{"formula": "BaCaHf2O6", "sg": "Pmm2", "xc": "r2SCAN", "E_f [eV atom⁻¹]": -3.68}